Calculated properties

We ran SevenNet-0 (machine-learned potential) on tetragonal lithium nickel oxide (LiNiO₂) (space group P4/mmm, tetragonal) and found that its elastic constant C44 is 61.52 GPa, its Poisson's ratio (Hill average) is 0.311, its longitudinal speed of sound in a polycrystal is 6.892 km/s, its transverse speed of sound in a polycrystal is 3.607 km/s and its elastic Debye temperature is 589.6 K.
When BPS4 (space group I222) (+3.6% biaxial strain in the (001) plane, other dimensions held) is calculated with CHGNet 0.3.0+D3(BJ) (machine-learned potential) (remark: doubtful: it relaxed to a cell whose proportions differ from the given one's by over 8%; without LO-TO splitting), the highest zone-center phonon is 592 cm-1.
We ran DFT (LDA) on orthorhombic strontium bismuth tantalum oxide (Sr₂BiTaO₆) (space group Amm2, orthorhombic) (shear strain of +1.5% between the [001] and [100] directions) and found that its theoretical band gap is 1.17 eV.
When a sheet of CdWMoO6 is calculated with DFT-PBEsol, the density of states within about 0.2 eV of the Fermi level is 0.392 states/eV per atom.
When rhombohedral lithium titanium oxide (LiTi₈O₁₃) (space group R-3, rhombohedral) (at a pressure of 8 GPa) is calculated with DFT-PBEsol, the density of states within about 0.4 eV of the Fermi level is 0.283 states/eV per atom.
We ran DFT-PBE on orthorhombic GeSnO₄ (space group Cmmm, orthorhombic) (remark: doubtful) and found that its static dielectric constant is 14.6.
We ran DFT-r2SCAN on trigonal lanthanum indium nitride (LaIn₂N₃) (space group P-3m1, trigonal) and found that its electron effective mass is 0.15 m_e.
When cubic magnesium manganese titanium oxide (MgMnTi₄O₈) (space group F-43m, cubic) is calculated with DFT-PBEsol, the magnetic moment is 0.24 μB/atom.
When rhombohedral scandium indium gallium oxide (Sc₂InGaO₆) (space group R3, rhombohedral) (ordering with R3 symmetry, 12% of pairs unlike) is calculated with PW91 (remark: doubtful: it includes the strain energy of another functional's geometry), the energy relative to the R3 order with 100% unlike pairs is -9.235 meV/atom.
We ran DFT-HSE06 on skutterudite IrSb₃ and found that its theoretical band gap is 0.59 eV.
We ran LAK on rhombohedral Pb₆PAs₃ (space group R-3m, rhombohedral) (under biaxial strain of +0.5% in the (0001) plane) (remark: doubtful: it includes the strain energy of another functional's geometry) and found that its energy relative to the unstrained cell is -2.332 meV/atom.
When monoclinic cesium lead tin selenide (Cs₄PbSnSe₆) (space group Cm, monoclinic) is calculated with DFT-PBE, the formation energy is -0.88 eV/atom.